First-principles data

* AlGa$_{2}$Y$_{6}$Zn$_{3}$ in Immm: r²SCAN mean nearest-neighbour (NN) distance of gallium for a coordination number of 8 3.084 Å